Computed values

Task: estimate the RPBE ΔSCF on r²SCAN+rVV10 geometries result for a surface Pd atom (bonded to 9 Pd, and to Cl of the adsorbate; level with the adsorbate-free surface's top heavy atom; one of 4 alike) beside reacted SiCl4 (split into Cl3Si (on Pd) and Cl (on Pd)) on adsorbate-free Pd (111) facet (surface concentration Γ = 0.95 nm⁻²) (remark: its lab check passed, but had no case like this; other products may be lower).
Answer: Pd 3d5/2 binding energy (referenced to the Fermi level, calibrated to one measured line) 334.99 eV and Pd 3d5/2 CLS relative to the substrate component -0.09 eV